First-principles data

GaAlIn2N4 (P3m1) was studied in GFN1-xTB (tight binding), where its volume per atom equals 14.9 Å³ per atom.
Within rVV10, AlBAs2 (P-3m1) is found to have a volume per atom of 16.6 Å³ per atom.